Computed values

When gaseous Rh(CH3S)F5 is calculated with PBE0-D3(BJ)//ωB97X-D3(BJ) (remark: spin-contaminated; a ground state's spin is unsure; a species has a lower, rearranged form), the energy of the quartet relative to the doublet is 0.7 kJ/mol.